DFT results

With SOGGA, we obtain for B substituting for In in zinc-blende InAs [F-43m] (1 in 16) (remark: doubtful: it includes the strain energy of another functional's geometry) a substitution energy of 1.49 eV.
With HSE, we obtain for a (110)-oriented tetragonal CuFePd2 surface [#123] (5.8 Å thin film) (remark: doubtful: the cells may be in different spin or electronic states, so their differences needn't come from the stated change) a density of states within about 0.2 eV of the Fermi level of 0.226 states/eV per atom and a spin polarisation near the Fermi level of -22.99 %.
With GGA-PBEsol, we obtain for Va_P⁰ in hexagonal AsMo2P [#187] (36-site supercell, all Δμ = 0 relative to the elemental phases) a defect formation energy of 3.72 eV.
Calculations on the (110) surface of Ru2PtCuAl2 [P4/mmm] (4.3 Å film) with r²SCAN yield a work function of 4.60 eV.
Calculations on a (110)-oriented alpha-PbO2-type titanium dioxide surface (3.5 Å thin film) with HSE yield an electron affinity of 3.79 eV. In the lab, TiO2 (phase not stated) shows an electron affinity of 4.8 eV (single crystal, (110) face, derived from measured work function minus bulk Fermi level depth, UPS and conductivity).
Calculations on the (110) surface of PbSn2SSe2 [I4/mmm] (14.8 Å film) with LDA (remark: doubtful: it includes the strain energy of another functional's geometry) yield a surface energy of 0.41 J/m2.
Calculations on a (010)-oriented monoclinic AuSe3SrY surface [#11] (10.2 Å thin film) with r²SCAN yield an electron affinity of 3.85 eV.
With LDA, we obtain for Hg_In (next to 6 Cu and 6 In) in monoclinic CuIn [#12] (substitution level 1/15) (remark: doubtful: it includes the strain energy of another functional's geometry) a substitution energy of -0.50 eV.
Calculations on monoclinic Ca2F8Rh [#12] with GGA-PBEsol (remark: without LO-TO splitting) yield a top optical phonon of 643 cm-1.
Calculations on a sheet of W2ReS3Se3 [Cm] (2 layers) with r2SCAN+D3(BJ)-ATM yield a density of states within about 0.2 eV of the Fermi level of 0.446 states/eV per atom.
With HSE12s, we obtain for a (110) slab of RuTaZr (roughly 11 angstroms thick) a density of states within about 0.2 eV of the Fermi level of 0.651 states/eV per atom.
Calculations on Va_Co⁰ (site 1 of 2) in tetragonal Co2IrNi [#119] (calculated in a cell of 32 atoms) with r²SCAN yield a density of states within about 0.4 eV of the Fermi level of 0.810 states/eV per atom, a spin polarisation near the Fermi level of -44.02 %, a net spin moment of the cell of 43.32 μB and a largest spin moment on one atom of 2.145 μB.